{"formula": "MnFe2Si", "sg": "Fm-3m", "case": "Li substituting for Fe, 1 in 16", "xc": "r2SCAN", "remark": "doubtful: the cells may be in different spin or electronic states, so their differences needn't come from the stated change", "lattice constant a [Å]": 5.599, "average nearest-neighbor distance at the 8-coordinate dopant site [Å]": 2.437, "relative change in mean atomic volume [%]": 2.814}
{"formula": "BaAgSi", "case": "(11-20) film, about 11 Å thick (on the ordered crystal's own axes), with Zn for the outermost Ag", "xc": "vdW-DF3-opt1", "electron work function [eV]": 3.27}
{"formula": "Pd7Au3Zn2", "sg": "Fmmm", "case": "Al substituting for Zn, 1 in 6", "xc": "r²SCAN+SOC", "electronic density of states near the Fermi level (within about 0.4 eV) [states/eV per atom]": 0.630}
{"formula": "Co₃Si", "sg": "No. 194", "case": "Re_Si center, 1 in 6", "xc": "HSE06", "energy of substitution [eV]": 2.18}
{"formula": "Rb₂TeAt₆(101) surface", "sg": "No. 87", "case": "20.2 Å film", "xc": "r2SCAN", "electron affinity [eV]": 4.31}
{"formula": "D019 Ir₃Mo", "xc": "r2SCAN", "electronic density of states near the Fermi level (within about 0.4 eV) [states/eV per atom]": 0.617}
{"formula": "ordered Cs₀.₅K₀.₅CN₅O₂", "sg": "No. 1", "xc": "HSE06", "ΔE_mix vs. Cc KCN₅O₂ and Cc CsCN₅O₂ [meV atom⁻¹]": 2.137}
{"formula": "ZrPt2S2Se4", "sg": "Cm", "xc": "r²SCAN+D3(BJ)", "computed widest DOS gap near the Fermi level EF [eV]": 0.785, "computed ε(lowest unoccupied) − ε(highest occupied) [eV]": 0.785}
{"formula": "HfTaC2", "sg": "R-3m", "case": "V substituting for Ta, 1 in 7", "xc": "LDA", "electronic density of states near the Fermi level (within about 0.4 eV) [states/eV per atom]": 0.306}
{"formula": "θ-tantalum(III) nitride", "sg": "No. 187", "case": "H_N center, 12.5% H", "xc": "r²SCAN+SOC", "electronic density of states near the Fermi level (within about 0.4 eV) [states/eV per atom]": 0.297}
{"formula": "barium metatitanate(001) surface", "sg": "No. 11", "case": "12.6 Å film", "xc": "vdW-DF2", "ionization potential [eV]": 5.57}
{"formula": "ScPd4Au", "sg": "Cmmm", "case": "(100) surface, 4.0 Å film", "xc": "PBEsol+DMFT", "largest paramagnetic-state d-shell local moment at long times [μB]": 0.009, "max. instantaneous d moment [μB]": 0.609, "effective mass enhancement": 1.008}
{"formula": "AlPdZr₂(110) surface", "sg": "No. 123", "case": "8.5 Å film", "xc": "MACE-MPA-0 (machine-learned potential)", "surface energy [J m-2]": 1.58}
{"formula": "Ti₂HfSi₂", "sg": "No. 127", "case": "Hf_Ti⁰ center, 30-atom cell", "xc": "r²SCAN+SOC", "electronic density of states near the Fermi level (within about 0.4 eV) [states/eV per atom]": 0.657}
{"formula": "V₃B₃C(001) surface", "sg": "No. 63", "case": "5.9 Å film", "xc": "HSE06", "electronic density of states near the Fermi level (within about 0.2 eV) [states/eV per atom]": 0.282}
{"formula": "RuCo5Ni", "sg": "R3m", "case": "(11-20) surface, 6.3 Å film", "xc": "PBEsol", "surface energy [J m-2]": 2.79}
{"formula": "tantalum(IV) telluride", "sg": "No. 187", "case": "isolated sheet, 1 layer", "xc": "LDA", "electronic density of states near the Fermi level (within about 0.2 eV) [states/eV per atom]": 0.949}
{"formula": "AlAg(100) surface", "sg": "No. 129", "case": "8.6 Å film", "xc": "PBEsol", "surface energy [J m-2]": 1.17}
{"formula": "Ag₂Mo₅", "sg": "No. 139", "case": "Cu_Ag center, 1 in 10", "xc": "HSE06", "remark": "doubtful: the cells may differ in a second way, such as a distortion that only some of them made, so their differences needn't come from the stated change", "electronic density of states near the Fermi level (within about 0.4 eV) [states/eV per atom]": 0.484}
{"formula": "Ga₄CoRuSc₃", "sg": "No. 143", "xc": "HSE06", "electronic density of states near the Fermi level (within about 0.4 eV) [states/eV per atom]": 0.395}
{"formula": "Cd₆K₃Rb₃As₅P", "sg": "No. 157", "xc": "PET-OMat-S (machine-learned potential)", "average volume per atom [Å^3/atom]": 32.2}
{"formula": "Pd3AgZn", "sg": "C2/m", "case": "(001) surface, 21.1 Å film", "xc": "r²SCAN+SOC", "electron work function [eV]": 4.40}
{"formula": "ordered Zr₀.₇₅Ti₀.₂₅Te₂", "sg": "No. 166", "xc": "r²SCAN+SOC", "remark": "doubtful", "electronic density of states near the Fermi level (within about 0.4 eV) [states/eV per atom]": 0.322}
{"formula": "Cr₂SrK₂O₈", "sg": "No. 166", "xc": "HSE06", "formation energy per atom [eV atom⁻¹]": -2.02}